First-principles data

GaN, (Mg(Ga)–Be(Ga)) defect complex, charge -1, spin 1/2, about C1 symmetry, nucleus: Ga with 4 N at 1.93 to 1.97 Å, 1.97 Å from the atom with the most spin; r2SCAN on HSE06 geometries; e²qQ/h for ⁶⁹Ga 5.86 MHz; site spin magnetisation (Voronoi-cell integration) -0.006 electrons